Computed values

Compound & Symmetry & Case & Theory & Result \\
\hline
Li2ThBr2I4 & C2/m & - & PET-MAD-S 1.6 (machine-learned potential) & lowest zone-centre optic mode frequency (negative when imaginary) 27.39 cm⁻¹ \\
AlCuGe$_2$O$_6$ & #146 & pressurized to 8 GPa & HSE06 & theoretical minimum direct band gap 2.297 eV \\